CuNiAl₂ [Fm3̄m, no. 225] by PBE → formation energy -0.4 eV atom⁻¹
ReMoSe₄ [P6̄m2, no. 187] by rev-vdW-DF2 → formation energy -0.4 eV atom⁻¹